α-PbO2-type germanium dioxide | hybrid DFT (HSE06) | calculated bandgap energy 3.94 eV [experiment: GeO2 (rutile, P42/mnm): band gap 4.68 eV]
palladium rhodium selenide PdRh2Se4 (space group Fd-3m), Ru dopant on a Rh site, doped with 25% ruthenium | hybrid DFT (HSE06) | electronic DOS in a window of about ±0.4 eV centered on the Fermi energy 0.435 states/eV per atom
Ag2CuAl2 intermetallic (space group R3m), (11-20)-oriented surface, 4.3 Å thin film | hybrid DFT (HSE06) (remark: doubtful: it includes the strain energy of another functional's geometry) | specific surface energy 1.05 J/m2
barium nickel oxide Ba3Ni2O6 (space group I4/mmm), (101)-oriented surface, 3.8 Å thin film | PBEsol+SOC | net spin moment 0.22 μB per atom
CaLaAgTe3 (space group P21/m), (010) surface, 10.8 Å film | DFT (PBEsol) | valence band maximum below the vacuum level 4.75 eV
BiSbSTe2 (space group Cm) | rev-vdW-DF2 | calculated Eg (direct) 0.530 eV
SrCo2Ga3 (space group Cmcm) | DFT (r2SCAN) | electronic DOS in a window of about ±0.4 eV centered on the Fermi energy 0.690 states/eV per atom
dicalcium cuprate(100) surface (space group Immm), 9.7 Å thin film | DFT (PBEsol) | work function φ 3.04 eV
magnesium nickel oxide MgNiO3 (space group Pnma), (001)-oriented surface, 4.9 Å thin film | DFT (r2SCAN) | valence band maximum below the vacuum level 6.28 eV
ordered Sn0.25Si0.25Ge0.5 (space group Pmc21) | PET-MAD-S 1.6 (machine-learned potential) | E_f 0.06 eV atom⁻¹
barium lanthanum ruthenium oxide Ba2LaRuO6 (space group R-3), W dopant on a Ru site, sublattice concentration 1/4 | DFT (r2SCAN) (remark: not the ground state) | M_tot per cell 8 Bohr magnetons | largest on-site spin moment 1.652 Bohr magnetons
GaAl5 intermetallic (space group P-6m2), In dopant on a Ga site, sublattice concentration 1/4 | hybrid DFT (HSE06) (remark: doubtful: it includes the strain energy of another functional's geometry) | substitution energy E_sub 0.49 eV
Ni2Au3CuSn6 intermetallic (space group P-31m), (11-20)-oriented surface, 10.7 Å thin film | HSE12 | calculated bandgap energy 0.00 eV
vanadium nickel silicide VNiSi (space group Pnma), (010)-oriented surface, 5.3 Å thin film | DFT (r2SCAN) (remark: doubtful) | net spin moment 0.47 μB per atom
calcium manganese gallium oxide Ca2MnGaO5 (space group Cm) | hybrid DFT (HSE06) | electronic DOS in a window of about ±0.4 eV centered on the Fermi energy 0.015 states/eV per atom | largest on-site spin moment 3.479 Bohr magnetons
strontium zinc cadmium oxide Sr4ZnCdO6 (space group C2/m) | AM05 (remark: doubtful: it includes the strain energy of another functional's geometry) | E_f -2.11 eV atom⁻¹